Calculated properties

With rev-vdW-DF2, we obtain for the reaction Ru(dmpd)2* → Ru(dmpd)* + dmpd* on Ru(0001) (dmpd: 2,4-dimethylpentadienyl) (remark: this method missed its lab check; the saddle is mainly another motion than the bond's breaking; further bonds break past the saddle) an activation barrier from the adsorbed reactant of 0.89 eV and an energy of the transition state relative to the gas-phase reactant of -0.22 eV.
With rev-vdW-DF2, we obtain for the reaction CH3CCCCH3* → CH3CCCCH2* + H* on Mo(110) (remark: this method missed its lab check) an activation barrier from the adsorbed reactant of 0.60 eV.